Calculated properties

## FeO(g) + e⁻ → Fe(g) + O⁻(g)
CCSD(T)//ωB97X-D3(BJ) results
remark: not checked against measurements; some of this molecule's thresholds have a large triples correction
thermochemical threshold at 0 K: 2.67 eV

## dissociative electron capture by gaseous CH2FCHF2 to give CHF2CH2 + F⁻, parent molecule: 1,1,2-trifluoroethane
PBE0-D3(BJ)//ωB97X-D3(BJ) results
remark: not checked against measurements
thermochemical threshold at 0 K: 1.40 eV

## dissociative electron capture by gaseous TaOBr to give TaBr + O⁻
PBE0-D3(BJ)//ωB97X-D3(BJ) results
remark: not checked against measurements; a ground state's spin is unsure
thermochemical threshold at 0 K: 6.66 eV

## the gas-phase dissociative ionization e⁻ + [CuI]2 → CuI⁺ + CuI + 2 e⁻
ωB97M-V//ωB97X-D3(BJ) results
remark: not checked against measurements; includes a large, rough spin-orbit shift
thermochemical threshold at 0 K: 11.08 eV

## electron-induced heterolytic cleavage LuOCl → LuCl⁺ + O⁻ in the gas phase
ωB97M-V//ωB97X-D3(BJ) results
remark: not checked against measurements
thermochemical threshold at 0 K: 11.18 eV

## dissociative electron capture by gaseous MoCl2(OH) to give MoCl(OH) + Cl⁻
B2GP-PLYP-D3(BJ)//ωB97X-D3(BJ) results
remark: not checked against measurements
thermochemical threshold at 0 K: 0.68 eV

## gas-phase dissociative electron attachment e⁻ + TaCl3(OtBu) → TaCl2(OtBu)⁻ + Cl
r²SCAN-D4//ωB97X-D3(BJ) results
remark: not checked against measurements
thermochemical threshold at 0 K: 3.76 eV

## the gas-phase dissociative electron attachment e⁻ + Rh(Me-amd)(CO) → Rh(CO)⁻ + Me-amd, Me-amd: N,N'-dimethylacetamidinato
PBE0-D3(BJ)//ωB97X-D3(BJ) results
remark: not checked against measurements
thermochemical threshold at 0 K: 1.93 eV

## dissociative electron capture by gaseous MoFCl to give MoCl + F⁻
r²SCAN-D4//ωB97X-D3(BJ) results
remark: not checked against measurements
thermochemical threshold at 0 K: 1.84 eV

## reaction Fe(CO)4(PH3)(g) + e⁻ → Fe(CO)4(g) + PH3⁺(g) + 2e⁻
PBE0-D3(BJ)//ωB97X-D3(BJ) results
remark: not checked against measurements; the double hybrid and the other functionals disagree; a ground state's spin is unsure
thermochemical threshold at 0 K: 11.03 eV

## the gas-phase dissociative ionization e⁻ + NiF → Ni⁺ + F + 2 e⁻
B2GP-PLYP-D3(BJ)//ωB97X-D3(BJ) results
remark: not checked against measurements
thermochemical threshold at 0 K: 11.98 eV

## the gas-phase dissociative ionization e⁻ + Si(vinyl)Cl3 → Si(vinyl)Cl2 + Cl⁺ + 2 e⁻
r²SCAN-D4//ωB97X-D3(BJ) results
remark: not checked against measurements
thermochemical threshold at 0 K: 17.63 eV

## the gas-phase dissociative electron attachment e⁻ + SnCl3(OPh) → SnCl2(OPh) + Cl⁻
B2GP-PLYP-D3(BJ)//ωB97X-D3(BJ) results
remark: not checked against measurements; spin-contaminated
thermochemical threshold at 0 K: -0.13 eV

## the gas-phase dissociative electron attachment e⁻ + SnH3(NEt2) → SnH2(NEt2) + H⁻
PBE0-D3(BJ)//ωB97X-D3(BJ) results
remark: not checked against measurements
thermochemical threshold at 0 K: 2.27 eV

## F-loss channel forming AsF⁻ in DEA to gaseous AsF2
r²SCAN-D4//ωB97X-D3(BJ) results
remark: not checked against measurements
thermochemical threshold at 0 K: 3.63 eV

## the gas-phase dissociative electron attachment e⁻ + BEt2 → BEt + C2H5⁻
B2GP-PLYP-D3(BJ)//ωB97X-D3(BJ) results
remark: not checked against measurements
thermochemical threshold at 0 K: 3.45 eV